DFT results

Al_In point defect close to the interface of amorphous HfO2 on amorphous In2O3, at a depth of 6.7 Å in amorphous In2O3 from interface 1 by DFT-r2SCAN (remark: one site in one model; shallow levels aren't counted) => equilibrium charge state over the entire bandgap of amorphous In2O3 0.00 e